Simulation summary

Crystal & Symmetry & Method & Result \\
\hline
Rb$_3$Tl$_3$SnO$_8$ & R$\bar{3}$m & r2SCAN meta-GGA & field gradient Vzz (Rb) -12.1 ×10²¹ V/m²; field gradient's asymmetry (Rb) 0.35; quadrupole coupling size (Rb) 39.1 MHz; highest NQR line (Rb) 20.0 MHz; field gradient Vzz (Tl) 18.5 ×10²¹ V/m²; field gradient's asymmetry (Tl) 0.00 \\
Li$_2$Fe$_2$Cl$_7$ & C2/m & r²SCAN+U+rVV10 & energy of formation -1.33 eV/atom \\
Ba$_2$Pd$_2$Ag$_{15}$ & R$\bar{3}$m & r2SCAN meta-GGA & colour CIELAB (L*) 84; colour CIELAB (a*) 1; colour CIELAB (b*) 8; colour CIELAB (C*) 8 \\
Gd$_3$AcV$_4$O$_{16}$ & C222 & r2SCAN meta-GGA & magnetisation 0.24 T \\
Ca$_2$NiGe$_3$ & Fmmm & r2SCAN meta-GGA & interband ε2 (3 eV) 12; interband ε2 (5 eV) 8.4 \\
Na$_4$CuPt$_3$O$_8$ & C2/m & HSE06 hybrid DFT & calculated band gap with spin-orbit coupling 2.59 eV \\
Ti2MnRh3 & P4/mmm & r2SCAN meta-GGA & log moment slope with log volume 0.26; hydrostatic bulk modulus 189 GPa \\
Fe2PtCl8 & C2/m & HSE06 hybrid DFT & calculated least direct gap 2.95 eV; calculated band gap with spin-orbit coupling 2.70 eV \\
Y$_5$As$_4$Se & Immm & r2SCAN meta-GGA & daylight through a 10 nm film 46 %; width of hyperbolic range 0.00 eV; mean interband ε2 from 800 to 2500 nm 1.1 \\
CoNi$_3$Si$_8$ & Pm$\bar{3}$m & r2SCAN meta-GGA & electrons per atom (filled shells, Co 3d) 8.1; band centre from the Fermi level (filled shells, Co 3d) -3.03 eV; electrons per atom (filled shells, Ni 3d) 8.9; band centre from the Fermi level (filled shells, Ni 3d) -3.91 eV; electrons per atom (filled shells, Si 3p) 2.8; band centre from the Fermi level (filled shells, Si 3p) -5.29 eV \\
Ca$_2$AgSn & Fm$\bar{3}$m & r2SCAN meta-GGA & states at the Fermi level per eV per atom of its element (Ca 3d) 0.43; states at the Fermi level per eV per atom of its element (Ag 4d) 0.046; states at the Fermi level per eV per atom of its element (Sn 5s) 0.012; states at the Fermi level per eV per atom of its element (Sn 5p) 0.68 \\
Mg9GaSn2 & P4/mmm & r2SCAN meta-GGA & plasma frequency 6.39 eV; rms Fermi velocity 10.0 ×10⁵ m/s; resistivity times mean free path 12.7 ×10⁻¹⁶ Ω m²; lowest plasma frequency 6.01 eV; highest plasma frequency 6.58 eV; resistivity times mean free path along best axis 12.0 ×10⁻¹⁶ Ω m² \\
SrSiN$_2$ & Pna2$_1$ & r2SCAN meta-GGA & nearest neighbours (Si–N) 1.74 Å; nearest neighbours (Sr–N) 2.52 Å \\
MgFeRhPd & F-43m & r2SCAN meta-GGA & magnetisation 0.85 T; spin polarisation at Fermi level -76 % \\
Sr$_2$AgAs & Fm$\bar{3}$m & r²SCAN+rVV10 & shear modulus 28.2 GPa; Young's modulus 69.5 GPa; Poisson ratio 0.23; density 5.40 g/cm³; hydrostatic bulk modulus 43.1 GPa; universal anisotropy index 0.29 \\
Y$_6$Ag$_5$Ga & Cmmm & r2SCAN meta-GGA & volume 23.7 Å³/atom \\